{"compound": "CO2* dissociation to CO* + O* at the (111) surface of iridium", "method": "harmonic transition-state theory on RPBE//rev-vdW-DF2", "log10 of the backward rate constant in site⁻¹ s⁻¹ at 300 °C and unit coverages": 1.0, "log10 γ at 300 °C, γ = reaction probability per gas-surface collision": -12.6}